Calculated properties

Calculations on Cr2 Ga1 N2 Ti1 in P6₃/mmc, hexagonal (double counting: fixed, bands: r2scan, kelvin: 600) with r2SCAN+DMFT at 600 K with a fixed double counting, paramagnetic yield a paramagnet's gap by DMFT of 0.0 eV, a paramagnet's largest lasting local moment along one axis by DMFT of 1.34 μB and a largest instantaneous local moment along one axis by DMFT of 2.32 μB.